Simulation summary

## thorium iridium arsenide ThIrAs (P6_3/mmc)
DFT (PBE) results
magnetic moment: 0.00 μ_B/atom

## gallium aluminum nitride GaAlN2 (P3m1), temperature: 300
Boltzmann equation in PET-MAD (on a structure that the potential relaxed and DFT didn't) results
mean phonon thermal conductivity κph at 300 K from the Peierls-Boltzmann equation with a learned interatomic potential: 110.7 W/(m·K)
lattice thermal conductivity along the most conductive direction at 300 K from the Boltzmann transport equation with a machine-learned potential: 135.6 W/(m·K)
κL along the lowest-κ direction at 300 K (MLIP, BTE): 60.9 W/(m·K)
anisotropy factor κ_lat(max)/κ_lat(min) at T = 300 K from the BTE with MLIP force constants: 2.23
directionally averaged lattice thermal conductivity κL of the isotopically pure crystal at 300 K from the phonon BTE with an ML potential: 121.3 W/(m·K)
phonon ⟨Γ/ω⟩ at 300 K (MLIP, BTE): 0.2 %

## calcium ruthenium hydride Ca2RuH6 (Fm-3m)
PBEsol, quasi-harmonic to first order results
αL (directional mean, 300 K, PBEsol): 18.1 ppm/K
average Grüneisen parameter at 300 K (PBEsol): 1.50

## ThGa2 (I41/amd)
isotropic Eliashberg theory in PBEsol results
superconducting critical temperature Tc from the isotropic Eliashberg equations: 0.0 K
experiment: superconducting temperature = 2.56 K (Cc type, tetragonal)

## pilsenite (Bi4Te3)
r2SCAN+D4 results
formation energy from the elements: -0.20 eV/atom

## N2 Si1 Sr1 (P2_1/c)
DFT (r2SCAN) results
crystal density: 4.33 g/cm³
E_compound − E_competing phases: -90 meV atom⁻¹
cohesive energy Ec: 5.40 eV/atom

## Sc3SbN (Pm-3m)
DFT (r2SCAN) results
formation energy from the elements: -1.26 eV/atom

## La2(CN2)F4 (R-3m)
hybrid DFT (HSE06) results
theoretical direct gap Eg^dir: 4.93 eV

## Ca1 Ni2 P1 Si1 (I4mm)
DFT (r2SCAN) results
room-temperature resistivity: 24.1 μΩ cm

## thorium vanadium boride ThVB4 (Cmmm)
DFT (r2SCAN) results
shear modulus: 192.2 GPa
elastic modulus: 442 GPa

## intermetallic DyZnSn (P6_3/mmc)
a learned potential, quasi-harmonic to first order, on a structure that the potential relaxed and DFT didn't results
linear thermal expansion coefficient αc at 300 K calculated with a machine learning interatomic potential: 15.1 ppm/K

## hafnium tantalum carbide Hf3TaC4 (R-3m)
DFT (r2SCAN) results
crystal density: 13.11 g/cm³
cohesive energy Ec: 8.20 eV/atom
electronic DOS g(EF): 0.20 per eV per atom

## intermetallic Th3NiGa2Al3 (P-62m)
DFT (r2SCAN) results
V/N: 21.4 Å³ per atom

## intermetallic BaAuPb3 (I4mm)
DFT (r2SCAN) results
room-temperature resistivity: 30.0 μΩ cm

## potassium lithium beryllium fluoride KLiBe2F6 (P1)
r2SCAN+rVV10 results
crystal density: 2.43 g/cm³
E_compound − E_competing phases: 19 meV atom⁻¹
cohesive energy Ec: 4.96 eV/atom

## lithium chromium selenide LiCrSe2 (R-3m)
DFT (r2SCAN) results
remark: or more
heaviest principal electron mass: 50 m0